Crystal	Case	Theory	Remark	Result
amorphous HfO2 on monolayer WS2	O atom (bonded to 2 Hf at 1.96 Å with an angle of 138°; 3.0 Å from the defect's centre; 1.7 Å into the amorphous HfO2 from the interface) at an O dangling bond (backed by one Hf) with F in place of the O (charge 0; 1.5 Å into the amorphous HfO2 from the interface) in a stack	HSE06 on HSE06+D3(BJ) geometries	one small model of the interface	IAO atomic charge of oxygen in the electronic ground state -0.74 e
gaseous MoBr(CO)2	name: bromodicarbonylmolybdenum	G0W0@ωB97X-D3(BJ)//ωB97X-D3(BJ)	not checked against measurements; a ground state's spin is unsure	binding energy of occupied level 13 counted down from the HOMO, degenerate levels counted once 19.3 eV; binding energy of occupied level 14 counted down from the HOMO, degenerate levels counted once 19.5 eV; binding energy of occupied level 15 counted down from the HOMO, degenerate levels counted once 23.3 eV; binding energy of occupied level 16 counted down from the HOMO, degenerate levels counted once 35.1 eV
amorphous InGaZnO_x (In/Ga/Zn molar ratio 3/1/1)	O atom (of a hydroxyl; neighbours Zn at 2.05 Å (which has 5 O), In at 2.21 Å (5 O), In at 2.50 Å (7 O); H at 0.979 Å; 0.98 Å from the defect) at interstitial H (charge -1; as a hydroxyl; nearest metals Zn at 2.6 Å, In at 2.9 Å, In at 2.9 Å, Ga at 3.0 Å and In at 3.1 Å)	HSE06 ΔSCF on r²SCAN geometries	a learned potential made the glass; it may ionize in a larger cell; metals trap two of the electrons, and in HSE06 such forms are almost never as stable as charge +1; without the cell's charged background, about 0.2 eV higher per unit of positive charge	O 1s BE shift vs. mean O BE of the defect-free film 0.32 eV
amorphous gallium zinc oxide with an atomic Ga:Zn ratio of 1:5	O atom (bonded to 2 Ga and 1 Zn; 3.64 Å from the defect) at interstitial H (charge -1; as a hydroxyl; nearest metals Zn at 2.5 Å, Zn at 2.5 Å, Zn at 2.6 Å, Zn at 2.6 Å and Zn at 2.9 Å)	DFT-r2SCAN	not checked against measurements; a learned potential made the glass; it may ionize in a larger cell; metals trap two of the electrons, and in HSE06 such forms are almost never as stable as charge +1; includes a lasting rearrangement of the glass; without the cell's charged background, about 0.2 eV higher per unit of positive charge; with the core hole its sign may differ	ΔE_B(O 1s, initial state) with respect to the pristine-film O average 0.04 eV; O 1s binding energy shift without final-state effects, relative to the same atom in the absence of the defect 0.03 eV